DFT results

r2SCAN gives triclinic Zr4Mo (No. 2) a magnetic moment per atom of 0.00 μB/atom.